DFT results

At the r²SCAN level, monoclinic As3N5 [C2/c, No. 15] shows a shortest As–neighbor distance in the first coordination shell of 1.675 Å and a maximum first-shell As–neighbour separation r_max of 1.860 Å. At the r²SCAN level, monoclinic As3Ga7P2Sb2 [Cm, No. 8] shows a shortest As–neighbor distance in the first coordination shell of 2.452 Å and a maximum first-shell As–neighbour separation r_max of 2.487 Å. At the r²SCAN+D3(BJ) level, α-As2Te3 shows a shortest As–neighbor distance in the first coordination shell of 2.642 Å and a maximum first-shell As–neighbour separation r_max of 2.979 Å. According to HSE06, monoclinic Ag5As2CuS8 [C2, No. 5] has a shortest As–neighbor distance in the first coordination shell of 2.171 Å and a maximum first-shell As–neighbour separation r_max of 2.213 Å. At the r²SCAN level, monoclinic AlAsS2 [P2/c, No. 13] shows a shortest As–neighbor distance in the first coordination shell of 2.527 Å and a maximum first-shell As–neighbour separation r_max of 2.527 Å. At the HSE06+D3 level, monoclinic AsCl5 [C2/m, No. 12] shows a shortest As–neighbor distance in the first coordination shell of 2.080 Å and a maximum first-shell As–neighbour separation r_max of 2.260 Å. At the r²SCAN level, Sb2AsTe [C2/m] shows a shortest As–neighbor distance in the first coordination shell of 2.920 Å and a maximum first-shell As–neighbour separation r_max of 3.036 Å.